Calculated properties

r2SCAN+rVV10 run on clean WC(0001) (W-terminated), MoO2Cl2 adsorbed, A = 0.88 nm² per cell (remark: a bond of the adsorbed molecule is much longer than in the gas; a lower, reacted state exists; a structure isn't fully relaxed) finished: d(O_ads–W_surf), shortest = 2.00 Å, d(Cl_ads–W_surf), shortest = 2.55 Å, largest relative Mo–O bond length change (elongation) in the adsorbed molecule = 23 %, Bader charge of the adsorbate = -1.72 e